Calculated properties

[SevenNet-l3i5 (machine-learned potential)] AlY3N4 in P-43m, no. 215, neutral Al monovacancy (V_Al), 32-atom cell, from the pure elements: formation energy = 5.22 eV
[GGA-PBEsol] ordered Ga0.5Al0.5N in P3m1, no. 156, (11-20)-oriented surface, 7.9 Å film: mean distance to the nearest neighbour = 1.861 Å, distance between the film's outermost nuclei = 6.399 Å, shortest distance between two atoms = 1.797 Å
[CHGNet 0.3.0 (machine-learned potential)] GeC in R-3m, (11-20) surface, 4.9 Å film: surface energy = 0.43 J/m2
[GGA-PBE] AlPtMo6 in Pm-3, no. 200: density of states within about 0.4 eV of the Fermi level = 0.687 states/eV per atom
[GGA-PBEsol] vacancy-ordered double perovskite MoCs2Cl6 in Fm-3m, no. 225, neutral Cl self-interstitial (Cl_i), 36-atom cell (remark: doubtful): density of states within about 0.4 eV of the Fermi level = 0.400 states/eV per atom, spin polarisation near the Fermi level = 94.52 %
[r²SCAN] Ge3N4, (0001) film, about 8 Å thick, with P for the outermost N: ionization energy = 6.00 eV
[SevenNet-0 (machine-learned potential)] AlIn5N6 in P3m1, no. 156, neutral N monovacancy (V_N) (site 6 of 6), 36-atom cell, from the pure elements: formation energy = 1.95 eV
[EAM (force field)] AgAl3 in R-3m, (010) surface, 4.3 Å film: surface energy = 1.14 J/m2